- fluorosilicate glass (SiOF) with 7 atomic percent fluorine (model composition Si₃₆F₈O₆₈), one HF molecule, at one cell's lowest site, centred 2.61 Å from the nearest atom of the undisturbed glass, closest contact H to O 1.71 Å: r2SCAN+rVV10 (remark: not checked against measurements; the glass is a bond-switching model) solution energy (relative to the free gas, negative if bound) -0.49 eV, zero-point vibrational energy (ZPVE) correction to the solution energy 0.08 eV
- β-silicon nitride, Hf dopant on a Si site, charge -1, spin 1/2, about Cs symmetry: HSE total hafnium spin population 0.38 electrons, total nitrogen spin population 0.30 electrons, total silicon spin population 0.32 electrons
- the aqueous cleavage of the Ga-N bond of Ga(OH)2(H2O)-NHGa(OH)2(H2O) (a cluster model of GaN) by H2PO4⁻, 3 further explicit waters, etchant at 1 mol/L, a path on which the metal first binds the new group: r2SCAN-D4/SMD//B3LYP-D4 (remark: this method missed its lab check; the change with temperature is unreliable; the metal has fewer neighbors than in many solids, so may react far more easily than its film; the metal may hold too few waters; ωB97M-V's barriers on metals are below measured ones; forms with a further bridge, which can be much lower, were left out) log10 k (Eyring, per bond, k in s⁻¹, 80 °C, 1 M etchant) 4.5, log10 k (Eyring, per bond, k in s⁻¹, 160 °C, 1 M etchant) 5.9
- gas-phase ligand-exchange reaction TiCl₄ + SiH(CH₃)₃ → TiHCl₃ + SiCl(CH₃)₃: ωB97X-D3(BJ) length of the reacting Ti–Cl bond in the first reactant 2.16 angstrom, Mayer bond order (MBO) of the reactive Ti–Cl bond in the first reactant 1.20, net charge on the Ti atom in reactant 1 by Hirshfeld partitioning 0.42 e, length of the silicon–hydrogen bond that reacts in the second reactant 1.49 angstrom, Si–H Mayer bond order in the second reactant (reacting bond) 0.94, Hirshfeld charge on Si in the second reactant 0.36 e
- interfacial Si in the Mo(110)/Si₃N₄(0001) coincidence interface (beta polymorph of Si₃N₄), one solute atom per 1.05 nm², matched at 15:2 surface cells, rotated by 19.5°, Si3N4 strained by 3.6% and 1.5%: RPBE (remark: the same calculation in r2SCAN missed its lab check; an idealized interface, with no sites tried inside the Si3N4; the fracture surfaces are metastable) solute-induced change in the work of separation per solute atom in the Rice-Wang model, solute on the Mo side after fracture (negative = embrittling) -0.44 eV
- fluorine incorporated in place of oxygen in an amorphous oxide of In, Ga and Zn in the atomic ratio 2:1:3, mean over sites, Fermi level at the conduction band minimum, against ½F2 and ½O2: DD-PBE0 (remark: a learned potential made the glass; not checked against measurements; some of its traps are shallow in r2SCAN, and may ionise in a larger cell) ΔEf (charge -1) 0.40 eV
- outward hopping of F atoms at the IrAl(110) surface with Al/Ir termination, 2.0 F atoms/nm², from its most stable site 2.15 to 4.3 Å deep to that up to 2.15 Å deep: rev-vdW-DF2 (remark: not checked against measurements) overall activation energy (no ZPE) 0.02 eV, ΔE_ZPE (transition state minus initial state) -0.01 eV, attempt frequency ν0 (T = 300 °C) 5.5e+12 s⁻¹
- isolated Pt⁰–Bi⁰ atom pair, lowest electronic state found, head-on collision, by centre-of-mass energy: scalar-relativistic PBE0 (remark: not checked against measurements) distance of closest approach at 300 eV 1.063 angstrom, distance of closest approach at 1000 eV 0.807 angstrom, distance of closest approach at 3000 eV 0.604 angstrom
- polar orthorhombic (Pca21) ZrO₂ with La on 3.12% of the cation sites and F on 1.56% of the anion sites, stress-free, one quasi-random Zr31LaO63F cell, single domain, axis 1 the long one and 3 along the polarization as counted from fluorite: GGA-PBEsol (remark: not checked against measurements) elastic stiffness C44 80 GPa, elastic stiffness C55 79 GPa, elastic stiffness C66 113 GPa
- reaction Mo(N(CH3)2)4* → Mo(CH3NCH2)(N(CH3)2)3* + H* on Mo(321): harmonic transition-state theory on RPBE//rev-vdW-DF2 (remark: the barrier may be far too high, as the path may not begin at the reactant's lowest pose) log₁₀ of the forward rate constant kf (s⁻¹) at 200 °C 8.2, log₁₀ of the forward rate constant kf (s⁻¹) at 300 °C 9.1, log₁₀ of the forward rate constant kf (s⁻¹) at 400 °C 9.7, log10 of the reverse reaction rate per site in s⁻¹ at unit coverages and 300 °C -2.4, log₁₀ of the surface reaction probability per collision from the gas phase at 300 °C -4.8
- gas-phase reaction MnCp2 + H2O → MnCp(OH) + CpH: transition-state theory on ωB97M-V//PBE0-D3(BJ) (remark: not checked against measurements; the saddle lies below the separated products; a ground state's spin is unsure; the barrier from the reactants' complex may be much higher) log10 of the pseudo-first-order rate coefficient (s⁻¹) at 200 °C under 100 Pa of the co-reactant -2.2, log10 of the pseudo-first-order rate coefficient (s⁻¹) at 300 °C under 100 Pa of the co-reactant -1.4, log10 of the pseudo-first-order rate coefficient (s⁻¹) at 400 °C under 100 Pa of the co-reactant -0.8
- the aqueous cleavage of the Si-O bond of Si(CH=CH2)(OH)2-OSiH3 (a cluster model of a low-k film or a silane's monolayer) by HF with H3O⁺, 3 further explicit waters, etchant at 1 mol/L, its parts already together, associative path: B3LYP-D4/C-PCM (remark: this method missed its lab check) increase in Gibbs energy at 25 °C across the pair of points setting the barrier in ωB97M-V 70.0 kJ mol⁻¹
- MoO2(HCl)(NH2) adsorbed on Mo/N-terminated β-Mo2N(001): rev-vdW-DF2 (remark: a bond is so stretched that an adsorbate may be little more than its pieces; some starts fell apart, so it may be short-lived) sum of net atomic Bader charges over the adsorbate -1.03 e, ΔΦ (after minus before adsorption) at one adsorbate per 1.08 nm² 0.09 eV, highest-frequency harmonic mode of the adsorbate 3429 1/cm
- boron nitride (F4̄3m), Mg dopant on a B site, charge -1, no free-carrier scattering, 1e20 defects/cm³: HSE06 (partly with r2SCAN force constants) + T-matrix and Boltzmann transport (remark: the same calculation in r2SCAN missed its lab check on dopants that give free carriers; the defect's scattering is probably a little low) average rate of phonon scattering by defects at 3 THz from bond-stiffness changes alone 0.17 ns⁻¹, average rate of phonon scattering by defects at 4 THz from bond-stiffness changes alone 0.56 ns⁻¹, average rate of phonon scattering by defects at 6 THz from bond-stiffness changes alone 3.6 ns⁻¹, average rate of phonon scattering by defects at 8 THz from bond-stiffness changes alone 19 ns⁻¹, average rate of phonon scattering by defects at 12 THz from bond-stiffness changes alone 240 ns⁻¹, average rate of phonon scattering by defects at 16 THz from bond-stiffness changes alone 130 ns⁻¹
- amorphous multicomponent oxide with In, Ga and Zn cations in a mole ratio of 5:1:3, O atom (neighbours Ga at 1.84 Å (which has 4 O), In at 2.19 Å (6 O), In at 2.28 Å (6 O), Zn at 2.35 Å (5 O); 2.68 Å from the defect) at an O vacancy (charge +2; the missing O was bonded to 2 In and 1 Zn; nearest metals Zn at 2.2 Å, In at 2.3 Å, In at 2.7 Å, Zn at 3.2 Å and In at 3.3 Å): r²SCAN (remark: not checked against measurements; a learned potential made the glass; without the cell's charged background, about 0.2 eV higher per unit of positive charge; with the core hole its sign may differ) ΔEB(O 1s, initial state) with respect to the pristine-film O average 0.37 eV, ΔEB(O 1s, initial state) with respect to the same site in the defect-free cell 0.53 eV
- aqueous half-reaction [Pd(OH)2(H2O)4]²⁺ + 2 e⁻ ⇌ [Pd(OH)2(H2O)2] + 2 H2O: r2SCAN-D4/SMD//B3LYP-D4 with 12 explicit outer waters (remark: the method's mean absolute error on like measurements is 0.30 V; a structure keeps a stray imaginary mode) E° vs SHE 1.06 V
- beta-gallium(III) oxide, Hg dopant on a Ga site, in its lowest form at each charge: HSE (remark: not checked against measurements) ΔEf (q = -1, EF = E_VBM) at a hydrostatic volume change ΔV/V0 = -1.5% 236 meV, ΔEf (q = -1, EF = E_VBM) at a hydrostatic volume change ΔV/V0 = +1.5% -234 meV, ΔE_form (-2% biaxial strain, (001) plane, q = -1, EF at VBM) 485 meV, ΔE_form (+2% biaxial strain, (001) plane, q = -1, EF at VBM) -614 meV, change in defect formation energy at -1% strain under uniaxial stress along [100], charge state -1, Fermi level at the VBM 50 meV, change in defect formation energy at +1% strain under uniaxial stress along [100], charge state -1, Fermi level at the VBM -53 meV
- gaseous GeCl2(py), name: dichloro(pyridine)germanium: ωB97M-V without VV10//ωB97X-D3(BJ) (remark: not checked against measurements) rotationally averaged electronic polarisability in the static limit 19.0 Å³
- otherwise H-saturated Ge(001)(2×1), reaction SiCl4(g) → SiCl3* + Cl* (dissociative adsorption) at the two atoms of one dimer (bare Ge and bare Ge), 2.56 nm² cell: transition-state theory on rev-vdW-DF2//r2SCAN+rVV10 (remark: r2SCAN+rVV10 missed its lab check on barriers) log10 of the reaction rate per free site in s⁻¹ from the gas at 1 Torr and 300 °C -0.2, log10 of the reaction rate per free site in s⁻¹ from the gas at 1 Torr and 400 °C 0.1, log10 of the reaction rate per free site in s⁻¹ from the gas at 1 Torr and 500 °C 0.3, log10 k_ads→TS (k in s⁻¹) at 300 °C 7.5, log10 k_ads→TS (k in s⁻¹) at 400 °C 8.2, log10 k_ads→TS (k in s⁻¹) at 500 °C 8.7
- organosilicate glass (SiCOH) with 25% of the bridging O atoms replaced by CH₂ (Si₃₂C₁₆O₄₈H₃₂ supercell), one Ne atom, at one cell's bottleneck, in a ring of 9 Si, 3 C and 6 O atoms, centred 1 Å from the nearest atom of the undisturbed glass, closest contact Ne to H 2.08 Å, at the transition state: r2SCAN+rVV10 (remark: the glass is a bond-switching model) largest harmonic wavenumber of the guest species with the host immobilized 200 1/cm, harmonic vibrational frequency of the guest's 2nd highest mode with the glass atoms frozen 150 1/cm
- t-Hf₀.₅Zr₀.₅O₂ (110) slab in vacuum (P42/nmc, 4 cation layers), indexed on a 3.6 × 3.6 × 5.2 Å cell, Hf and Zr in alternate planes, with 2 H2O taken up on each face per 26 Å² cell: r2SCAN+rVV10 (remark: not checked against measurements) d_1,2 (cation layers numbered from the surface, mean of both surfaces) 2.533 angstrom, d_2,3 (cation layers numbered from the surface, mean of both surfaces) 2.521 angstrom
- isolated Cu⁰–Se⁰ atom pair, lowest electronic state found, spin-unrestricted: scalar-relativistic r2SCAN ⟨S²⟩ at 0.25 Å 0.75, ⟨S²⟩ at 0.3 Å 0.75, ⟨S²⟩ at 0.35 Å 0.75, ⟨S²⟩ at 0.4 Å 0.75, ⟨S²⟩ at 0.45 Å 8.75, ⟨S²⟩ at 0.5 Å 0.76
- reaction of Zr(OH)₂F–OZr(OH)₃ (model compound for ZrO₂) with HF and the H₃O⁺ ion that cleaves the Zr–O linkage in water, 3 further explicit waters, etchant at 1 mol/L, its parts already together, a path on which the metal first binds the new group: r2SCAN-D4/SMD//B3LYP-D4 (remark: this method missed its lab check; the change with temperature is unreliable; the metal has fewer neighbors than in many solids, so may react far more easily than its film; the metal may hold too few waters; ωB97M-V's barriers on metals are below measured ones; forms with a further bridge, which can be much lower, were left out) log10 of the Eyring rate constant per bond (s⁻¹) at 80 °C and 1 M preassociated etchant 5.0
- V_O defect in the interface region of a-SiO₂ on a-InGaZnO₄, interface model 2, 6.6 Å into the amorphous InGaZnO4 from interface 1, total charge 0, reaction: the O vacancy + H2 → 2 H on its cations: r2SCAN + transition-state theory with a kT/h prefactor (remark: one path at one site in one model; not checked against measurements) log10 kf (kf in s⁻¹, ZPE-corrected) at 125 °C -0.5, log10 kf (kf in s⁻¹, ZPE-corrected) at 400 °C 5.2, log10(k_reverse [s⁻¹]) at 125 °C, incl. ZPE -9.7, log10(k_reverse [s⁻¹]) at 400 °C, incl. ZPE -0.3
- transition state for the gas-phase reaction of WCl₅ with SiH(OSiH₃)₃ to give W(Si(OSiH₃)₃)Cl₄ and HCl, doublet path; second reactant: a molecular model of a hydride; surface modeled: silica: ωB97X-D3(BJ) (remark: another of the model's groups binds in the highest saddle, which may lie too low) interatomic distance R(H-Cl) of the incipient bond 1.36 angstrom, H–Cl Mayer bond order (forming bond) 0.70
- Hf-doped Ti(0001) (one substitutional dopant, site 2.2 Å below the surface): rev-vdW-DF2 (remark: this method missed its lab check on pure metals; magnetic, but relaxed without spin) substitution energy of Hf for Ti relative to bulk Hf and bulk Ti 0.20 eV
- H/4H-SiC(0001) (one H on every first-layer Si), reaction Si-H* + Hf(NMe2)4 → Si-NMe2* + HfH(NMe2)3 (Hf(NMe2)4 = tetrakis(dimethylamido)hafnium), 0.98 nm² cell: HSE06-D3(BJ)//r2SCAN+rVV10 (remark: r2SCAN+rVV10 missed its lab check on barriers; on the hexagonally stacked one of this polytype's two terraces) activation barrier from the adsorbed state 1.93 eV, transition-state energy referenced to the reactants at infinite separation 1.13 eV
- copper dialuminide (I4/mcm), F-O interstitial pair, θ phase structure, 96-site supercell, 2.94 Å apart, sharing no host neighbours, F beside 2 Al, O beside 4 Al: r²SCAN (remark: leaves out electrons at density maxima between the atoms) net Bader charge of fluorine -1.02 e, net Bader charge of oxygen -1.81 e
- O vacancy near the interface of amorphous Al₂O₃ on bixbyite In₂O₃(001), 0.0 Å into the bixbyite In2O3 from interface 1: HSE (remark: one site in one model; this method missed its lab check) +2/0 thermodynamic transition level with respect to the VBM of bixbyite In₂O₃ 2.30 eV
- amorphous In-Ga-Zn oxide (In:Ga:Zn = 2:2:1), Zn atom (bonded to 4 O at 1.85 to 2.13 Å), defect-free, quenched sample 6: LAK on r2SCAN geometries (remark: such values missed their lab check; a learned potential made the glass) electric quadrupole interaction constant C_Q(⁶⁷Zn) -31.5 MHz
- h-BN-like Al₀.₆₇Sc₀.₃₃N with 8.33% Y substitution on the cation sublattice, layers constrained to be planar, stress-free, one quasi-random Al28Sc16Y4N48 cell: LDA (remark: the same calculation in HSE06 missed its lab check) calculated band gap (counting any defect levels) 1.1 eV
- melt-quenched amorphous InGaZnO₄ (quench rate 3 K/ps), O atom (bonded to 1 In, 1 Ga and 1 Zn; to 1 In, 1 Ga and 2 Zn without the defect; 3.39 Å from the defect) at an O vacancy (charge 0; the missing O was bonded to 1 In, 1 Ga and 2 Zn; nearest metals Zn at 1.7 Å, Ga at 1.8 Å, Zn at 2.3 Å, In at 2.4 Å and Zn at 2.9 Å): r²SCAN (remark: such values missed their lab check; a learned potential made the glass) oxygen-17 quadrupolar coupling C_Q 4.52 MHz, electric-field-gradient (EFG) asymmetry η 0.59